Calculated properties

Au-Cu-In-Sn compound Au₂Cu₂In₃Sn (space group Pmm2), (001) in-plane biaxial strain of +0.5% by GGA-PBE -> volume 20.4 Å³ per atom